Calculated properties

| Crystal | Functional | Calculated photodiode band gap [eV] |
|---|---|---|
| normal spinel MgIn2S4 | HSE06, with r2SCAN's spin-orbit correction | 2.74 |